Calculated properties

formula	space group	theory	formation energy from the elements [eV atom⁻¹]
orthorhombic Zr3AlO	Cmcm, no. 63	r2SCAN meta-GGA	-1.42
Au3Ta6VO19	P63/m	r²SCAN+rVV10	-2.51
rhombohedral CaPtF6	R-3, no. 148	r²SCAN+rVV10	-2.60
CaLaFeVO6	Pc	r2SCAN meta-GGA	-2.89
tetragonal Nd2Ni2Cd	P4/mbm, no. 127	r2SCAN meta-GGA	-0.33
BaPbHf2O6	R3	HSE06 hybrid DFT	-3.01
rhombohedral Ca2Al3Sn	R-3m, no. 166	r2SCAN meta-GGA	-0.40
monoclinic Zr2CoSi2	C2/m, no. 12	r2SCAN meta-GGA	-0.90
hexagonal TaNi6In	P6_3/mmc, no. 194	r²SCAN+rVV10	-0.20
rhombohedral Ba4PdO6	R-3c, no. 167	r2SCAN meta-GGA	-2.32
rhombohedral Mg3Ni3MnO8	R-3m, no. 166	r²SCAN+U	-2.11
monoclinic Sr2SiS4	P2_1, no. 4	r²SCANh	-1.85
tetragonal Ba5InI4	I4/m, no. 87	r2SCAN meta-GGA	-1.42
orthorhombic Nd3GaO6	Cmc2_1, no. 36	r2SCAN meta-GGA	-3.29
rhombohedral Mg3In2Se6	R-3m, no. 166	r²SCAN+rVV10	-1.11
cubic ScMo	Pm-3m, no. 221	DFT (PBEsol)	0.39